With MACE-MPA-0+D3(BJ) (machine-learned potential), we obtain for monoclinic ordered Bi2S1.5Se1.5 (C2/m, No. 12) a lowest zone-center optical phonon frequency (negative if imaginary) of 42.80 1/cm.

Calculations on hexagonal TaSiC2 (P6_3mc, No. 186) with DFT-PBE yield a lowest zone-center optical phonon frequency (negative if imaginary) of 58.97 1/cm.

Calculations on orthorhombic MoReS4 (molybdenum rhenium sulfide) (Pmmn, No. 59) with PBE+D3(BJ) yield a lowest zone-center optical phonon frequency (negative if imaginary) of 33.35 1/cm.

Calculations on monoclinic Ga4PAs2Sb (Cm, No. 8) with DFT-PBE yield a lowest zone-center optical phonon frequency (negative if imaginary) of 50.95 1/cm.

With MACE-MPA-0 (machine-learned potential), we obtain for orthorhombic Fe-Pd-Ni compound FePdNi (Imm2, No. 44) a lowest zone-center optical phonon frequency (negative if imaginary) of 139.7 1/cm.

Calculations on rhombohedral Sb2STe2 (R3m, No. 160) with PET-OMAD-S+D3(BJ) (machine-learned potential) yield a lowest zone-center optical phonon frequency (negative if imaginary) of 57.14 1/cm.

Calculations on rhombohedral LaAgF4 (lanthanum silver fluoride) (R-3m, No. 166) with PBEsol+D3(BJ) yield a lowest zone-center optical phonon frequency (negative if imaginary) of 46.18 1/cm.

Calculations on hexagonal MoSeTe (P6_3mc, No. 186) with MACE-MPA-0+D3(BJ) (machine-learned potential) yield a lowest zone-center optical phonon frequency (negative if imaginary) of 21.10 1/cm.